At the PBE level, triclinic YLaSiGeO7 [P1, triclinic] (remark: doubtful: it includes the strain energy of another functional's geometry) shows a formation energy referenced to the C2 phases of YLaSi2O7 and YLaGe2O7 of 5.651 meV per atom.